First-principles data

We ran PBEsol on CaAg2 in Imma (+3% biaxial strain in the (010) plane, other dimensions held) and found that its density of electronic states g(E) within roughly 0.2 eV on either side of the Fermi level is 0.376 states/eV per atom, its strain-induced change in total energy is 18.72 meV per atom and its mean biaxial stress (tension positive) is 4.121 GPa.